We ran r2SCAN-L on ZrNbCAs (space group P-3m1, trigonal) (P-3m1 chemical order, 15% hetero-pairs) (remark: doubtful: it includes the strain energy of another functional's geometry) and found that its energy measured from that of the P-3m1 ordering with an unlike-pair fraction of 10% is 26.38 meV per atom.
When LuHBrI (space group P-3m1, trigonal) (P-3m1 chemical order, 15% hetero-pairs) is calculated with LDA (remark: doubtful: it includes the strain energy of another functional's geometry), the energy measured from that of the P-3m1 ordering with an unlike-pair fraction of 10% is 0.754 meV per atom.